compound & symmetry & system & functional & remark & bulk modulus [GPa] \\
\hline
Zr$_2$BAs & Cmcm & - & PET-OMat-S (machine-learned potential) & - & 116 \\
ZrTiSi & I4/mmm & - & r2SCAN & - & 136 \\
LiTiRhSn & F-43m & - & PBEsol & - & 140 \\
C$_5$H$_4$P$_2$O$_3$Se$_2$ & P$\bar{1}$ & - & rVV10 & doubtful: the cell isn't fully relaxed & 14 \\
Au$_2$Ge & Fm$\bar{3}$m & lattice parameters set to Au$_2$Si values & BLYP & - & 104 \\
CsMg3CdP3 & Pmm2 & - & PET-OMat-S (machine-learned potential) & - & 28 \\
Ge$_2$BiSbTe$_5$ & P1 & - & PET-MAD-S 1.6 (machine-learned potential) & - & 23 \\
PtNi & Pmmn & - & EAM (force field) & - & 207 \\
NdAgIn3 & I4mm & - & PET-OMat-S (machine-learned potential) & - & 60 \\
Sc$_{10}$Sb$_3$As$_5$Te$_2$ & Amm2 & - & MACE-MPA-0 (machine-learned potential) & - & 70 \\
ZnSnSeTe & P3m1 & - & rVV10 & - & 29 \\
Cd$_3$MgO & Pm$\bar{3}$m & - & PBEsol & - & 66 \\
NbMoCr2C2 & Pm & - & SevenNet-l3i5 (machine-learned potential) & - & 259 \\
Sc$_4$RuRh & I422 & under 4 GPa pressure & PBEsol & - & 117 \\
GaSbO$_4$ & C2/m & - & PET-OMat-S (machine-learned potential) & - & 147 \\
Cd$_4$HgZnSe$_6$ & P3m1 & - & r2SCAN & - & 53 \\